atomic F on the Co/Si-terminated CoSi(100) surface, 1.3 F atoms/nm², most stable site
functional: rev-vdW-DF2
maximum host-atom displacement Δr_max: 0.15 Å
host-lattice strain energy: 0.11 eV

Ge(100)-p(2×2) + 9.4 Cl/nm², adsorbed on the bare buckled-dimer surface, 1.28 nm² cell
functional: RPBE//r²SCAN+rVV10
remark: a rebuilt layer, which a real surface needn't reach; r2SCAN+rVV10 missed its lab check on level shifts
ΔV_vac relative to the unmodified surface, referenced to the bulk-like potential in the slab interior: 1.49 eV

surface reaction CH3CH(CH3)OH* → CH3C(CH3)OH* + H* on the (0001) face of ruthenium at an initial methylcyclopentadienyl (MeCp) coverage of 1.9 nm⁻², 1.59 nm² cell
functional: rev-vdW-DF2
remark: this method missed its lab check on clean surfaces' barriers
reaction barrier measured from the adsorbed reactant: 0.94 eV

cubic ordered Ga0.875Al0.125As [F-43m, no. 216], Ga-site Ge (Ge_Ga), an ordered alloy, on the 4a site with 4 As neighbours at a mean 2.46 Å
functional: DD-RSH-CAM
remark: spin-orbit coupling matters here, and is left out; a less sure level; may be too deep; this method missed its lab check
(+/0) level relative to the valence band maximum: 1.66 eV
(+/0) level's depth below the conduction band minimum: 0.05 eV